crystal  symmetry  system  functional  remark  average magnitude of the atomic magnetic moments [μB]  largest local magnetic moment magnitude [μB]
CoSi  P213  randomly placed Co atoms on Si sites, 3.1 per 100 lattice sites, or 6% of the Si sites, begun with parallel moments  r2SCAN on PBEsol geometries  this functional tends to overestimate metals' moments  0.20  1.96